First-principles data

| Crystal | Symmetry | Case | Theory | Remark | Surface energy [J/m2] |
|---|---|---|---|---|---|
| TaPtZn2 | P4mm | (110) slab, t_film = 6.0 Å | r²SCAN+rVV10+SOC | - | 2.13 |
| BaAu2Ga2 | I4/mmm | (100) surface, 4.5 Å film | DFT-r2SCAN | - | 0.79 |
| La3Ta2N6 | I4/mmm | (101) slab, t_film = 4.0 Å | optB88-vdW | doubtful: it includes the strain energy of another functional's geometry | 1.45 |
| MgZnS2 | Pnma | (010) surface, 9.1 Å film | r²SCAN+D3(BJ)-ATM | doubtful: it includes the strain energy of another functional's geometry | 0.83 |
| TiCu2 | P6/mmm | (10-10) slab, t_film = 14.5 Å | PET-OMat-S (machine-learned potential) | - | 2.01 |
| CoPt2Cu | P4/mmm | (110) slab, t_film = 5.7 Å | DFT (LDA) | doubtful: it includes the strain energy of another functional's geometry | 2.93 |
| Cd6SSe5 | Cmmm | (010) slab, t_film = 16.8 Å | DFT (LDA) | doubtful: it includes the strain energy of another functional's geometry | 0.40 |
| Mg3N2 | R-3c | (11-20) slab, t_film = 10.8 Å | DFT (LDA) | doubtful: it includes the strain energy of another functional's geometry | 1.92 |